Au2Cu3Zn3 in Pmmm
functional: DFT (r2SCAN)
imaginary part of the interband dielectric function at 3 eV: 9.8
imaginary part of the interband dielectric function at 5 eV: 4.7

Nb5V2Mo4 in C2/m
functional: DFT (r2SCAN)
imaginary part of the interband dielectric function at 0.5 eV: 105
imaginary part of the interband dielectric function at 0.75 eV: 53
imaginary part of the interband dielectric function at 1 eV: 36
imaginary part of the interband dielectric function at 1.25 eV: 28
imaginary part of the interband dielectric function at 1.5 eV: 28
imaginary part of the interband dielectric function at 2 eV: 27

Ca3AgAu3 in Imm2
functional: DFT (r2SCAN)
imaginary part of the interband dielectric function at 3 eV: 6.5
imaginary part of the interband dielectric function at 5 eV: 4.5

InMg6Pd in P4/mmm
functional: DFT (r2SCAN)
imaginary part of the interband dielectric function at 0.5 eV: 123
imaginary part of the interband dielectric function at 0.75 eV: 68
imaginary part of the interband dielectric function at 1 eV: 45
imaginary part of the interband dielectric function at 1.25 eV: 31
imaginary part of the interband dielectric function at 1.5 eV: 29
imaginary part of the interband dielectric function at 2 eV: 16

Sr2InPbP in P21/m
functional: r2SCAN+rVV10
imaginary part of the interband dielectric function at 3 eV: 9.5
imaginary part of the interband dielectric function at 5 eV: 5.5

Mg3Ga in Pm-3m
functional: DFT (r2SCAN)
imaginary part of the interband dielectric function at 3 eV: 8.1
imaginary part of the interband dielectric function at 5 eV: 1.3

Y6As3PS2 in C2/m
functional: DFT (r2SCAN)
imaginary part of the interband dielectric function at 0.5 eV: 3.7
imaginary part of the interband dielectric function at 0.75 eV: 1.1
imaginary part of the interband dielectric function at 1 eV: 0.59
imaginary part of the interband dielectric function at 1.25 eV: 0.51
imaginary part of the interband dielectric function at 1.5 eV: 0.46
imaginary part of the interband dielectric function at 2 eV: 3.4

Mo2Ta3V in P4/mmm
functional: DFT (r2SCAN)
imaginary part of the interband dielectric function at 3 eV: 20
imaginary part of the interband dielectric function at 5 eV: 17